Q: What does HSE06//r²SCAN+rVV10 give for the reaction O(surface) + F2(g) → 2 F(surface) + 1/2 O2(g) on rearranged form of fluorinated β-Ga2O3(010), with terminal F and bridging F, after replacing 4.4 O per nm² by 2 F each (1.37 nm² cell) (remark: not checked against measurements; a rebuilt layer, which a real surface needn't reach)?
A: The mean energy of reaction for building up this coverage from zero is -3.98 eV.

Task: estimate the rev-vdW-DF2//r²SCAN+rVV10 result for the reaction HCl(g) → Cl(surface) + 1/2 H2(g) on Cl-adsorbed Al(100) (θ = 3.1 Cl/nm², initially adsorbate-free surface) (A = 1.27 nm² per surface cell) (remark: r2SCAN+rVV10 missed its lab check; a rebuilt layer, which a real surface needn't reach).
Answer: mean energy of reaction for building up this coverage from zero -1.35 eV

Q: What does r²SCAN+rVV10 give for the reaction 1/2 Cl2(g) → Cl(surface) on Ir(111), with a quarter layer of O in fcc hollows (2×2), after adsorbing 11.8 Cl per nm² (A = 1.02 nm² per surface cell) (remark: this method missed its lab check; a rebuilt layer, which a real surface needn't reach; r2SCAN+rVV10's magnetism here may be an artefact)?
A: The mean energy of reaction for building up this coverage from zero is -1.14 eV and the mean ΔE_rxn from 7.9 nm⁻² up to this coverage is -0.60 eV.

Q: What does RPA@PBEsol//r²SCAN+rVV10 give for the reaction HCl(g) → HCl(surface, split or whole) on hydroxylated m-HfO2(-111) (2.3 nm⁻² terminal OH, 2.3 nm⁻² bridging OH) with 4.6 nm⁻² adsorbed HCl (A = 1.31 nm² per surface cell) (remark: not checked against measurements)?
A: The mean energy of reaction for building up this coverage from zero is -1.42 eV.

Q: What does r²SCAN+rVV10 give for the reaction N(surface) + 3 HF(g) → 3 F(surface) + NH3(g) on rearranged form of amorphous Si3N4 with F and NH, after replacing 2.6 N per nm² by 3 F each (A = 1.16 nm² per surface cell) (remark: not checked against measurements; a rebuilt layer, which a real surface needn't reach; its edge-sharing tetrahedra may be unusually reactive; one patch of a glass that a learned potential made)?
A: The mean energy of reaction for building up this coverage from zero is -4.29 eV and the mean ΔE_rxn from 1.7 nm⁻² up to this coverage is -4.11 eV.

Q: What does RPBE//r²SCAN+rVV10 give for the reaction NH2(surface) + HCl(g) → Cl(surface) + NH3(g) on AlN(10-10), with one NH2 on each top Al and one H on each top N, after replacing 2.2 NH2 per nm² by Cl (A = 0.93 nm² per surface cell) (remark: not checked against measurements)?
A: The mean energy of reaction for building up this coverage from zero is -0.98 eV and the mean ΔE_rxn from 1.1 nm⁻² up to this coverage is -0.98 eV.

Task: estimate the HSE06//r²SCAN+rVV10 result for the reaction OH(surface) + HF(g) → F(surface) + H2O(g) on hydroxylated α-Al2O3(0001) with 15.3 bridging OH/nm², after substitution of 5.1 OH/nm² by F (A = 1.37 nm² per surface cell) (remark: not checked against measurements).
Answer: mean energy of reaction for building up this coverage from zero -0.72 eV and mean ΔE_rxn from 0.7 nm⁻² up to this coverage -0.71 eV

Task: estimate the RPBE//r²SCAN+rVV10 result for the reaction H(surface) + 1/2 F2(g) → F(surface) + 1/2 H2(g) on Si(110) with top-site H termination (one H per top Si atom) and 4.8 F per nm² substituted for H (A = 1.25 nm² per surface cell) (remark: r2SCAN+rVV10 missed its lab check on metals).
Answer: mean energy of reaction for building up this coverage from zero -3.52 eV

Task: estimate the r²SCAN+rVV10 result for the reaction 1/2 I2(g) → I(surface) on I-adsorbed Pt(111) (θ = 1.2 I/nm², initially adsorbate-free surface) (A = 0.80 nm² per surface cell) (remark: this method missed its lab check; r2SCAN+rVV10's magnetism here may be an artefact).
Answer: mean energy of reaction for building up this coverage from zero -2.07 eV

Task: estimate the rev-vdW-DF2//r²SCAN+rVV10 result for the reaction 1/2 Br2(g) → Br(surface) on Br-adsorbed Ru(0001) (θ = 15.9 Br/nm², initially adsorbate-free surface) (A = 0.76 nm² per surface cell) (remark: r2SCAN+rVV10 missed its lab check; a rebuilt layer, which a real surface needn't reach).
Answer: mean energy of reaction for building up this coverage from zero -1.09 eV and mean ΔE_rxn from 11.9 nm⁻² up to this coverage -0.17 eV

Q: What does rev-vdW-DF2//r²SCAN+rVV10 give for the reaction O(surface) + 2 HF(g) → 2 F(surface) + H2O(g) on initially bare monoclinic ZrO2(-111), after replacing 5.3 O per nm² by 2 F each (1.33 nm² cell) (remark: not checked against measurements)?
A: The mean energy of reaction for building up this coverage from zero is -1.80 eV and the mean ΔE_rxn from 3.0 nm⁻² up to this coverage is -1.43 eV.

Task: estimate the RPBE//r²SCAN+rVV10 result for the reaction HCl(g) → HCl(surface, split or whole) on initially bare Si0.5Ge0.5(100), with buckled dimers (p(2×2)), after adsorbing 6.5 HCl per nm² (A = 1.23 nm² per surface cell) (remark: r2SCAN+rVV10 missed its lab check on metals; a rebuilt layer, which a real surface needn't reach; one random arrangement of the alloy).
Answer: mean energy of reaction for building up this coverage from zero -1.17 eV and mean ΔE_rxn from 4.9 nm⁻² up to this coverage -0.54 eV

Q: What does rev-vdW-DF2//r²SCAN+rVV10 give for the reaction O(surface) + F2(g) → 2 F(surface) + 1/2 O2(g) on initially bare wurtzite ZnO(10-10) with 3.0 × 10¹⁴ O cm⁻² each replaced by 2 F (A = 1.34 nm² per surface cell) (remark: not checked against measurements)?
A: The mean energy of reaction for building up this coverage from zero is -4.46 eV.

Q: What does rev-vdW-DF2//r²SCAN+rVV10 give for the reaction HCl(g) → HCl(surface, split or whole) on bixbyite-type Y2O3(111) with 4.6 HCl per nm² adsorbed on the clean surface (A = 1.94 nm² per surface cell) (remark: not checked against measurements; a rebuilt layer, which a real surface needn't reach)?
A: The mean energy of reaction for building up this coverage from zero is -2.31 eV and the mean ΔE_rxn from 3.1 nm⁻² up to this coverage is -1.75 eV.

Q: What does HSE06//r²SCAN+rVV10 give for the reaction O(surface) + H2S(g) → S(surface) + H2O(g) on initially clean amorphous InGaZnO4 with 6.0 O atoms per nm² replaced by S (A = 1.16 nm² per surface cell) (remark: not checked against measurements; a rebuilt layer, which a real surface needn't reach; one patch of a glass that a learned potential made)?
A: The mean energy of reaction for building up this coverage from zero is -1.10 eV and the mean ΔE_rxn from 3.4 nm⁻² up to this coverage is -0.89 eV.

Task: estimate the r²SCAN+rVV10 result for the reaction 1/2 N2(g) → N(surface) on initially bare Ge(100), with buckled dimers (p(2×2)), after adsorbing 6.3 N per nm² (1.28 nm² cell) (remark: this method missed its lab check on metals; a rebuilt layer, which a real surface needn't reach).
Answer: mean energy of reaction for building up this coverage from zero 0.11 eV and mean ΔE_rxn from 3.1 nm⁻² up to this coverage 0.12 eV